Computed values

Formula  Case  Method  Remark  Result
the reaction SiI3* → SiI2* + I* on Si-terminated Mo5Si3(110)  -  harmonic transition-state theory on optB88-vdW//rev-vdW-DF2  the same calculation in rev-vdW-DF2 missed its lab check on barriers; the barrier may be too low, as DFT didn't follow the whole path; the saddle is mainly another motion than the bond's breaking  log10 of the forward rate constant in s⁻¹ (200 °C) 12.1; log10 of the forward rate constant in s⁻¹ (300 °C) 12.2; log10 of the forward rate constant in s⁻¹ (400 °C) 12.3; log10 of the backward rate constant in s⁻¹ (300 °C, per site at unit coverages) 3.7
N<sub>2</sub>H<sub>4</sub>* decomposition to 2 NH<sub>2</sub>* on the (111) surface of rhodium already carrying 1.9 cyclopentadienyl (Cp) groups per square nanometer  surface cell area 1.57 nm²  harmonic transition-state theory on rev-vdW-DF2  this method missed its lab check on clean surfaces' barriers  log10 of the forward rate constant in s⁻¹ (200 °C) 8.7; log10 of the forward rate constant in s⁻¹ (300 °C) 9.4; log10 of the forward rate constant in s⁻¹ (400 °C) 9.8; log10 of the backward rate constant in s⁻¹ (300 °C, per site at unit coverages) -1.9
Ta(CH<sub>3</sub>O)<sub>5</sub>(NH<sub>2</sub>)* → Ta(CH<sub>3</sub>O)<sub>5</sub>* + NH<sub>2</sub>* on the N-terminated ε-TaN(10-11) surface  -  harmonic transition-state theory on RPBE//rev-vdW-DF2  -  log10 of the forward rate constant in s⁻¹ (200 °C) 9.9; log10 of the forward rate constant in s⁻¹ (300 °C) 10.4; log10 of the forward rate constant in s⁻¹ (400 °C) 10.8; log10 of the backward rate constant in s⁻¹ (300 °C, per site at unit coverages) -12.2
the reaction Al(Me-amd)I* → AlI* + Me-amd* on Al/Cu-terminated η2-CuAl(001) (axes b < c < a)  Me-amd: N,N'-dimethylacetamidinate  harmonic transition-state theory on optB88-vdW//rev-vdW-DF2  the same calculation in rev-vdW-DF2 missed its lab check on barriers; the saddle has no imaginary mode on a rigid slab  log10 of the forward rate constant in s⁻¹ (200 °C) 3.3; log10 of the forward rate constant in s⁻¹ (300 °C) 5.1; log10 of the forward rate constant in s⁻¹ (400 °C) 6.5; log10 of the backward rate constant in s⁻¹ (300 °C, per site at unit coverages) 6.9
reaction Al(N(CH<sub>3</sub>)<sub>2</sub>)2* + CuI* → Al(N(CH<sub>3</sub>)<sub>2</sub>)2I* + Cu* on Al/Cu-terminated θ-CuAl<sub>2</sub>(101)  -  harmonic transition-state theory on rev-vdW-DF2  this method missed its lab check on barriers; the surface itself rearranges  log10 of the forward rate constant in s⁻¹ (200 °C, per site at unit coverages) 10.5; log10 of the forward rate constant in s⁻¹ (300 °C, per site at unit coverages) 10.8; log10 of the forward rate constant in s⁻¹ (400 °C, per site at unit coverages) 11.1; log10 of the backward rate constant in s⁻¹ (300 °C, per site at unit coverages) 9.1
the reaction HCOOH* → CHOH* + O* on Ru(0001) precovered with 9.8 O per nm²  1.02 nm² cell  harmonic transition-state theory on optB88-vdW//rev-vdW-DF2  the same calculation in rev-vdW-DF2 missed its lab check on clean surfaces' barriers; the barrier may be too high, as the path starts above the reactants' lowest state  log10 of the forward rate constant in s⁻¹ (200 °C) -2.7; log10 of the forward rate constant in s⁻¹ (300 °C) -0.1; log10 of the forward rate constant in s⁻¹ (400 °C) 1.7; log10 of the backward rate constant in s⁻¹ (300 °C, per site at unit coverages) 6.0; log10 of the reaction probability per collision from the gas (300 °C, if the layer doesn't block it) -8.9
the reaction Ir(C2H4)2(acac)* → Ir(C2H4)(acac)* + C2H4* on Ir(111) precovered with 5.6 CO per nm²  1.61 nm² cell, acac: acetylacetonate  harmonic transition-state theory on optB88-vdW//rev-vdW-DF2  the same calculation in rev-vdW-DF2 missed its lab check on clean surfaces' barriers; may be too fast, as any rise to the separated fragments isn't counted  log10 of the forward rate constant in s⁻¹ (200 °C) 6.3; log10 of the forward rate constant in s⁻¹ (300 °C) 7.5; log10 of the forward rate constant in s⁻¹ (400 °C) 8.4; log10 of the reaction probability per collision from the gas (300 °C, if the layer doesn't block it) 0.0
elementary step SiH<sub>3</sub>N(CH<sub>3</sub>)<sub>2</sub>* → SiH<sub>2</sub>N(CH<sub>3</sub>)<sub>2</sub>* + H* on NiSi(111) (Ni/Si termination, N(CH<sub>3</sub>)<sub>2</sub> precoverage 3.5 nm⁻²)  surface cell area 1.16 nm²  harmonic transition-state theory on rev-vdW-DF2  this method missed its lab check on clean surfaces' barriers; an adsorbed state may be short-lived; the barrier may be far too high, as the path may not begin at the reactant's lowest pose; getting through the layer probably has a higher barrier; may be too fast, as any rise to the separated fragments isn't counted  log10 of the forward rate constant in s⁻¹ (200 °C) 6.3; log10 of the forward rate constant in s⁻¹ (300 °C) 7.1; log10 of the forward rate constant in s⁻¹ (400 °C) 7.7
reaction AlH3(N(CH3)3)* → AlH3* + N(CH3)3* on Al/Ni-terminated NiAl(110) precovered with 3.0 (EtCp) per nm²  surface cell area 1.64 nm²  harmonic transition-state theory on r2SCAN+rVV10//rev-vdW-DF2  the same calculation in rev-vdW-DF2 missed its lab check on clean surfaces' barriers; the layer rearranges into a higher form than its reference, and a lower one may exist; only an estimate, as no saddle converged; may be too fast, as any rise to the separated fragments isn't counted  log10 of the forward rate constant in s⁻¹ (200 °C) 5.9; log10 of the forward rate constant in s⁻¹ (300 °C) 7.0; log10 of the forward rate constant in s⁻¹ (400 °C) 7.7
reaction Ti(N(CH3)2)2* → Ti(CH3NCH2)(N(CH3)2)* + H* on Si/Ti-terminated Ti5Si3(0001)  -  harmonic transition-state theory on RPBE//rev-vdW-DF2  the program warned about an electronic state  log10 of the forward rate constant in s⁻¹ (200 °C) 12.9; log10 of the forward rate constant in s⁻¹ (300 °C) 12.9; log10 of the forward rate constant in s⁻¹ (400 °C) 12.9; log10 of the backward rate constant in s⁻¹ (300 °C, per site at unit coverages) -1.0
MoSi<sub>2</sub>(112) surface reaction MoOCl<sub>4</sub>* → MoOCl<sub>3</sub>* + Cl* (tetragonal structure, Si-terminated slab, 6.5 at./nm² of preadsorbed Cl)  surface cell area 1.24 nm²  harmonic transition-state theory on rev-vdW-DF2  this method missed its lab check on clean surfaces' barriers; the surface itself rearranges; the layer rearranges into a higher form than its reference, and a lower one may exist; an adsorbed state may be short-lived; the saddle has no imaginary mode on a rigid slab; may include a further rebuilding of the surface; may be too fast, as any rise to the separated fragments isn't counted  log10 of the forward rate constant in s⁻¹ (200 °C) 3.2; log10 of the forward rate constant in s⁻¹ (300 °C) 4.4; log10 of the forward rate constant in s⁻¹ (400 °C) 5.3
reaction cyclo[CH2CH2CHCHCH]* → CpH* + H* on Al-terminated D023-ZrAl3(110)  -  harmonic transition-state theory on r2SCAN+rVV10//rev-vdW-DF2  the same calculation in rev-vdW-DF2 missed its lab check on barriers  log10 of the forward rate constant in s⁻¹ (200 °C) 1.8; log10 of the forward rate constant in s⁻¹ (300 °C) 3.8; log10 of the forward rate constant in s⁻¹ (400 °C) 5.2; log10 of the backward rate constant in s⁻¹ (300 °C, per site at unit coverages) 6.0
the reaction Ti(CH3)2Cp2* → Ti(CH3)Cp2* + CH3* on Si-terminated C54-TiSi2(111) precovered with 3.9 N(CH3)2 per nm²  1.82 nm² cell  harmonic transition-state theory on rev-vdW-DF2  this method missed its lab check on clean surfaces' barriers; the search may have missed a lower arrangement of the layer; may be too fast, as any rise to the separated fragments isn't counted  log10 of the forward rate constant in s⁻¹ (200 °C) 2.7; log10 of the forward rate constant in s⁻¹ (300 °C) 4.3; log10 of the forward rate constant in s⁻¹ (400 °C) 5.5; log10 of the reaction probability per collision from the gas (300 °C, if the layer doesn't block it) -8.7
bond scission of adsorbed CH<sub>2</sub>CHCH that gives C<sub>2</sub>H<sub>2</sub>* and CH<sub>2</sub>* on the Al-terminated (10-11) surface of Ni<sub>2</sub>Al<sub>3</sub>  -  harmonic transition-state theory on rev-vdW-DF2  this method missed its lab check on barriers  log10 of the forward rate constant in s⁻¹ (200 °C) 1.8; log10 of the forward rate constant in s⁻¹ (300 °C) 3.7; log10 of the forward rate constant in s⁻¹ (400 °C) 5.1; log10 of the backward rate constant in s⁻¹ (300 °C, per site at unit coverages) -0.2
the reaction Mo(PhEt)2* + O* → Mo(cyclo[C(CHCH3)CHCHCHCHCH])(PhEt)* + OH* on Mo(321) precovered with 7.8 O per nm²  1.67 nm² cell, PhEt: ethylbenzene  harmonic transition-state theory on rev-vdW-DF2  this method missed its lab check on clean surfaces' barriers; a pose with a barely broken bond is lower; an adsorbate's ring lies on the surface, and has nearly left its metal; an adsorbed state may be short-lived; the layer rearranges into a higher form than its reference, and a lower one may exist; the barrier may be far too high, as the path may not begin at the reactant's lowest pose; only an estimate, as no saddle converged; may be too fast, as any rise to the separated fragments isn't counted  log10 of the forward rate constant in s⁻¹ (200 °C, per site at unit coverages) -6.8; log10 of the forward rate constant in s⁻¹ (300 °C, per site at unit coverages) -3.4; log10 of the forward rate constant in s⁻¹ (400 °C, per site at unit coverages) -1.0
WO<sub>2</sub>* → WO* + O* on Si-terminated tetragonal WSi<sub>2</sub>(112) with 16.9 preadsorbed Si atoms/nm²  surface cell area 1.24 nm²  harmonic transition-state theory on optB88-vdW//rev-vdW-DF2  the same calculation in rev-vdW-DF2 missed its lab check on clean surfaces' barriers; the surface itself rearranges; an adsorbed state may be short-lived; the layer has a lower arrangement that the search missed  log10 of the forward rate constant in s⁻¹ (200 °C) 12.6; log10 of the forward rate constant in s⁻¹ (300 °C) 12.6; log10 of the forward rate constant in s⁻¹ (400 °C) 12.6
SiH<sub>4</sub>* + F* → SiH<sub>3</sub>* + HF* on the Si-terminated (021) surface of ZrSi<sub>2</sub>, indexed with axes c < a < b  -  harmonic transition-state theory on RPBE//rev-vdW-DF2  only an estimate, as no saddle converged  log10 of the forward rate constant in s⁻¹ (200 °C, per site at unit coverages) 1.6; log10 of the forward rate constant in s⁻¹ (300 °C, per site at unit coverages) 3.5; log10 of the forward rate constant in s⁻¹ (400 °C, per site at unit coverages) 4.8; log10 of the backward rate constant in s⁻¹ (300 °C, per site at unit coverages) 6.1
reaction SiH2Cl2* → SiHCl2* + H* on Si-terminated CoSi2(111) precovered with 2.7 Me-amd per nm²  1.49 nm² cell, Me-amd: N,N'-dimethylacetamidinate  harmonic transition-state theory on rev-vdW-DF2  this method missed its lab check on clean surfaces' barriers; the layer has a lower arrangement that the search missed  log10 of the forward rate constant in s⁻¹ (200 °C) 11.1; log10 of the forward rate constant in s⁻¹ (300 °C) 11.2; log10 of the forward rate constant in s⁻¹ (400 °C) 11.4
the reaction cyclo[CH2CH2CH2CH2CH2CH2CHCH]* → cyclo[CH2CH2CH2CHCH2CH2CHCH]* + H* on Pt(111)  -  harmonic transition-state theory on rev-vdW-DF2  this method missed its lab check on barriers  log10 of the forward rate constant in s⁻¹ (200 °C) 3.9; log10 of the forward rate constant in s⁻¹ (300 °C) 5.4; log10 of the forward rate constant in s⁻¹ (400 °C) 6.4; log10 of the backward rate constant in s⁻¹ (300 °C, per site at unit coverages) 4.7; log10 of the reaction probability per collision from the gas (300 °C) 0.0
Al(CH<sub>3</sub>)<sub>2</sub>Cl* → Al(CH<sub>3</sub>)<sub>2</sub>* + Cl* on F-precovered, Al-terminated RuAl(100) (13.0 F/nm²)  surface cell area 1.07 nm²  harmonic transition-state theory on optB88-vdW//rev-vdW-DF2  the same calculation in rev-vdW-DF2 missed its lab check on clean surfaces' barriers; the surface itself rearranges; the layer rearranges into a higher form than its reference, and a lower one may exist; an adsorbed state may be short-lived; may be too fast, as any rise to the separated fragments isn't counted  log10 of the forward rate constant in s⁻¹ (200 °C) 7.6; log10 of the forward rate constant in s⁻¹ (300 °C) 8.4; log10 of the forward rate constant in s⁻¹ (400 °C) 9.0
reaction CH<sub>2</sub>CHCHO* + O* → CH<sub>2</sub>CHCO* + OH* on the Ni(111) surface  -  harmonic transition-state theory on optB88-vdW//rev-vdW-DF2  the same calculation in rev-vdW-DF2 missed its lab check on barriers  log10 of the forward rate constant in s⁻¹ (200 °C, per site at unit coverages) -0.8; log10 of the forward rate constant in s⁻¹ (300 °C, per site at unit coverages) 1.7; log10 of the forward rate constant in s⁻¹ (400 °C, per site at unit coverages) 3.4; log10 of the backward rate constant in s⁻¹ (300 °C, per site at unit coverages) 3.2
the reaction BH2N(C(CH3)(NCH3))(CH3)* → BHN(C(CH3)(NCH3))(CH3)* + H* on Cu(111)  -  harmonic transition-state theory on rev-vdW-DF2  this method missed its lab check on barriers; a lower, chelated state may have been missed  log10 of the forward rate constant in s⁻¹ (200 °C) 6.6; log10 of the forward rate constant in s⁻¹ (300 °C) 7.8; log10 of the forward rate constant in s⁻¹ (400 °C) 8.6